Calculated properties

crystal & case & functional & d_min(O_ads-Mg_surf) [angstrom] \\
\hline
CoCp(CO)2 adsorbed on bare MgO(100) & not dissociated, surface concentration 0.71E14 cm-2 & r2SCAN+rVV10 & 2.46 \\